DFT results

We ran HSE06 hybrid DFT on Na4CdAs2 (R-3m, #166) (+2.4% (0001) biaxial strain, out-of-plane dimension fixed) and found that its average nearest-neighbour interatomic distance is 2.805 Å, its shortest As nearest-neighbour distance is 2.498 Å and its maximum first-shell bond length around arsenic is 2.498 Å.
We ran PET-OMAD-S (machine-learned potential) on Zr4GaB (P4/mcc, #124) and found that its bulk modulus B is 104 GPa.
When Tl5Br4I (C2/m) (-1.5% biaxial strain in the (001) plane) is calculated with evGW0@PBEsol, the calculated energy band gap is 3.01 eV.
When C2N2 (Pbca, #61) (at 0.5 GPa) is calculated with r2SCAN+D3(BJ), the reciprocal of the direction-averaged inverse hole effective mass is 2.699 m_0.
We ran r2SCAN meta-GGA on Ga2SiO5 (Pnma) (at 3 GPa) and found that its reciprocal of the direction-averaged inverse hole effective mass is 3.025 m_0.
When LaTaN2O (Fmmm, #69) (initial space group C2/m) is calculated with DFT (PBEsol), the median energy of optical excitations is 3.700 eV and the relative energy vs. the Fmmm polymorph is 0.000 meV per atom.
When Cd4Hg3S6Se (R3m, #160) is calculated with HSE06 hybrid DFT, the calculated energy band gap is 0.67 eV.
We ran r2SCAN meta-GGA on Ti6RuTeSe (P-62m, #189) and found that its density is 6.480 g cm⁻³, its average nearest-neighbour interatomic distance is 2.613 Å, its a is 7.179 Å and its lattice parameter c is 6.831 Å.
When NiAu2Sn4 (R-3m, #166) (fixed PdAu2Sn4 cell) is calculated with r2SCAN meta-GGA, the calculated energy band gap is 0.00 eV.
We ran r2SCAN+rVV10+SOC on NbZrW2C4 (Imma, #74) (Imma-ordered, unlike-pair fraction 46%) and found that its calculated energy band gap is 0.00 eV.
When LiNCO (R3m, #160) is calculated with GW (G₀W₀@PBE), the calculated energy band gap is 7.73 eV.
We ran DFT (PBEsol) on Cd2ZnSe3 (P3m1, #156) and found that its density is 5.559 g cm⁻³, its average nearest-neighbour interatomic distance is 2.547 Å, its a is 4.189 Å, its lattice parameter c is 20.72 Å and its average nearest-neighbor distance at the 4-coordinate Se site is 2.576 Å.